Calculated properties

Formula & System & Theory & Remark & Indium-115 quadrupolar coupling C_Q [MHz] \\
\hline
reduced-density amorphous InGaZnO$_4$ (ρ = 5.24 g cm⁻³) & In atom (bonded to 6 O at 2.07 to 2.64 Å), non-defective cell, melt-quench realization 3 & LAK on r2SCAN geometries & such values missed their lab check, which had only other elements; a learned potential made the glass & 220 \\